DFT results

Q: What does PBEsol give for Ge substituting for Al (next to 2 Co and 6 Fe) in FeCoAl2 [Pmma] (1 in 16) (remark: doubtful)?
A: The density of states within about 0.4 eV of the Fermi level is 0.727 states/eV per atom, the spin polarisation near the Fermi level is -28.82 % and the net spin moment of the cell is 2.874 μB.

Task: estimate the N12 result for a neutral Al-on-Ga antisite in InGa2Al5N8 [C222] (32-atom cell).
Answer: onset of strong absorption (10 per μm) 4.008 eV, reflectance at 589 nm 16.38 %, refractive index at 589 nm 2.360, extinction coefficient at 589 nm 0.000, refractive index at 193 nm 2.788 and extinction coefficient at 193 nm 1.254

Q: What does HSE06 give for the (100) surface of Cu2InAlTe4 [I-4] (6.1 Å film)?
A: The theoretical smallest direct gap is 1.541 eV.

Task: estimate the SevenNet-l3i5 (machine-learned potential) result for a neutral Si vacancy (V_Si) (site 6 of 8) in C2 Ge1 Si4 [Cm, monoclinic] (42-site supercell, all Δμ = 0 relative to the elemental phases) (remark: doubtful: it relaxed to a cell whose proportions differ from the given one's by over 8%).
Answer: formation energy -0.64 eV

Q: What does LDA give for Hf1 K2 Nb1 O6 [Fm-3m, cubic]?
A: The density of states within about 0.4 eV of the Fermi level is 0.459 states/eV per atom.

Q: What does AM05 give for a neutral Rb vacancy (V_Rb) in Br1 Cl2 Rb1 [R-3m, rhombohedral] (48-site supercell, all Δμ = 0 relative to the elemental phases) (remark: doubtful: it includes the strain energy of another functional's geometry)?
A: The formation energy is 4.54 eV.

Task: estimate the PBEsol result for Ge1 Ir1 Pd1 [P4/nmm, tetragonal].
Answer: lowest optical phonon at the zone centre (negative if imaginary) 35.44 cm⁻¹

Task: estimate the PBEsol result for HfSnS2 [R-3m].
Answer: bulk modulus 59 GPa

Task: estimate the PBEsol result for Au4 Ge1 Mg2 S6 Se2 Si1 [Cm, monoclinic] (remark: doubtful: it relaxed to a cell whose proportions differ from the given one's by over 8%).
Answer: formation energy -0.43 eV per atom

Task: estimate the r2SCAN result for L10 TaIr.
Answer: lattice constant a 2.868 Å and lattice constant c 3.848 Å

Task: estimate the HSEsol result for a Cs1 F6 La1 Rb2(010) slab [C2/m, monoclinic] (7.0-Å-thick slab).
Answer: electron affinity 0.97 eV

Q: What does PBEsol give for Ga3 In3 P4 Sb2 [Cm, monoclinic]?
A: The formation energy is -0.17 eV per atom.

Q: What does PBEsol give for a PbFCl-type BaFI(100) slab (9.2-Å-thick slab)?
A: The electron affinity is 1.47 eV.

Q: What does r2SCAN give for a neutral Ba vacancy (V_Ba) in Ba2 Ga2 Sr1 Zn2 [R-3m, rhombohedral] (28-site supercell, all Δμ = 0 relative to the elemental phases)?
A: The formation energy is 1.97 eV.

Task: estimate the PET-MAD-S 1.6+D3(BJ) (machine-learned potential) result for Hg2 In3 P3 S3 Zn1 [Cm, monoclinic].
Answer: bulk modulus 64 GPa

Task: estimate the r2SCAN result for a neutral B vacancy (V_B) (site 4 of 5) in As2 B5 N2 P1 [Cm, monoclinic] (30-atom host supercell).
Answer: largest shift of a host atom 0.638 Å